Computed values

With r²SCAN, we obtain for tetragonal Y7Zn (#123) a volume of 30.8 Å³ per atom.